PBE predicts that Cd3Zn3C2Se2 (space group Cmm2) has an E_form of 0.34 eV per atom.

PBE predicts that FeMgO2 (space group R-3m) (+3% [1-100] uniaxial strain) has a volume of 9.9 A^3/atom.

PBEsol gives ZnIn2Se4 (space group I-4) (+0.75% biaxial strain in the (001) plane) an energy relative to the unstrained structure of 0.461 meV per atom and an average of the two in-plane principal stresses (tension taken as positive) of 0.367 GPa.

PBE gives InGa2AlO6 (space group R3) a theoretical band gap of 2.41 eV.